First-principles data

ordered CsZn0.5Mg0.5IBr2 (I4/mmm)
functional: DD-r2SCANH
calculated smallest direct gap: 3.523 eV

ordered Ga0.25Al0.75P0.75As0.25 (P3m1)
functional: HSE06 hybrid DFT
calculated smallest direct gap: 2.400 eV

Cd2CaSb2 (P-3m1), at 8 GPa
functional: M06-HF
calculated smallest direct gap: 5.808 eV

ZrBa2GeO6 (P4/mmm)
functional: DFT-LDA
calculated smallest direct gap: 1.933 eV

ordered Ba1.5Sr0.5PbS4 (C2), on the lattice of Ba3SrSn2S8
functional: r2SCAN+SOC
calculated smallest direct gap: 1.965 eV

AlIn2PSb2 (Cm), at 4 GPa
functional: LAK
calculated smallest direct gap: 1.298 eV

ordered K2S0.5Se0.5 (R-3m)
functional: ωB97X
calculated smallest direct gap: 7.271 eV

B5N4P (I-4)
functional: HSE06 hybrid DFT
calculated smallest direct gap: 4.976 eV

SrLaAuSTe2 (Cmcm), -0.8% biaxial strain in the (001) plane
functional: r2SCAN+rVV10
calculated smallest direct gap: 1.094 eV

Ba2SF2 (P-3m1), on the lattice of Sr2SF2
functional: HSE06 hybrid DFT
calculated smallest direct gap: 4.543 eV

TiSrSi2O7 (Cmcm), -0.75% uniaxial strain along [001]
functional: HISS
calculated smallest direct gap: 6.945 eV
energy relative to the unstrained cell: 0.608 meV/atom
uniaxial stress, positive in tension: -2.097 GPa

Cl (P21/c), at 1.5 GPa
functional: GW (G0W0 from r2SCAN)
calculated smallest direct gap: 4.631 eV

ordered Rb0.5Li0.5Br (Immm), at 3 GPa
functional: WC
calculated smallest direct gap: 4.240 eV

MgCd2Zn4O7 (Cm)
functional: HSE06 hybrid DFT
calculated smallest direct gap: 2.462 eV

ordered Hf0.2Ti0.8S2 (C2/m), +1.6% biaxial strain in the (001) plane
functional: GW (G0W0 from r2SCAN)
calculated smallest direct gap: 1.172 eV

HgPb3Se2Te2 (R-3m)
functional: HSE06 hybrid DFT
calculated smallest direct gap: 1.058 eV